Computed values

Q: What does r²SCAN give for trigonal LiFeRuI6 (P312, trigonal)?
A: The calculated density is 5.15 g/cm^3 and the cohesive energy per atom is 2.71 eV atom⁻¹.

Q: What does vdW-DF-cx give for tetragonal ordered CaTe0.2Se0.8 (I4/mmm, tetragonal)?
A: The calculated density is 4.00 g/cm^3 and the energy relative to the most stable decomposition products is 23 meV per atom.

Task: estimate the r²SCAN result for hexagonal Mo2Co3Si (P6_3/mmc, hexagonal).
Answer: calculated density 9.22 g/cm^3, energy relative to the most stable decomposition products 28 meV per atom, cohesive energy per atom 5.20 eV atom⁻¹ and N(EF) 1.00 per eV per atom

Q: What does r2SCAN+rVV10 give for cubic Ba2AuBi6 (Fm-3m, cubic)?
A: The calculated density is 9.52 g/cm^3, the energy relative to the most stable decomposition products is 107 meV per atom, the cohesive energy per atom is 3.09 eV atom⁻¹ and the N(EF) is 0.44 per eV per atom.

Task: estimate the r²SCAN result for monoclinic Tl8Bi2O7 (P2, monoclinic) (nonmagnetic calculation).
Answer: calculated density 9.15 g/cm^3 and cohesive energy per atom 3.22 eV atom⁻¹

Q: What does r2SCAN+U give for triclinic RuVF8 (P-1, triclinic)?
A: The calculated density is 3.94 g/cm^3.

Q: What does r2SCAN+U give for orthorhombic LiGdTi2O6 (Pmn2_1, orthorhombic)?
A: The calculated density is 5.39 g/cm^3 and the energy relative to the most stable decomposition products is 37 meV per atom.

Task: estimate the r²SCAN result for GdN (Fm-3m).
Answer: calculated density 9.24 g/cm^3, energy relative to the most stable decomposition products -497 meV per atom, cohesive energy per atom 6.18 eV atom⁻¹ and N(EF) 0.03 per eV per atom
Experiment gives it a density of 9.1 g/cm³ (cubic, theoretical density).

Q: What does r2SCAN+rVV10 give for cubic K2Pb2Te3 (I2_13, cubic)?
A: The calculated density is 5.87 g/cm^3, the energy relative to the most stable decomposition products is 11 meV per atom and the cohesive energy per atom is 3.01 eV atom⁻¹.

Q: What does r²SCAN give for half-Heusler LuNiBi?
A: The calculated density is 11.47 g/cm^3, the energy relative to the most stable decomposition products is -83 meV per atom and the cohesive energy per atom is 4.45 eV atom⁻¹.

Task: estimate the r²SCAN result for rhombohedral CaMgCu2As2 (R-3m, rhombohedral).
Answer: calculated density 5.01 g/cm^3, energy relative to the most stable decomposition products 27 meV per atom and cohesive energy per atom 3.58 eV atom⁻¹

Q: What does r²SCAN give for orthorhombic RbLuCdF6 (Imma, orthorhombic)?
A: The calculated density is 4.38 g/cm^3, the energy relative to the most stable decomposition products is 107 meV per atom and the cohesive energy per atom is 4.64 eV atom⁻¹.